NiTi, (010) film, approximately 10 Å thick, with Pt on the outermost Ni sites
functional: DFT-LDA
electron work function: 4.92 eV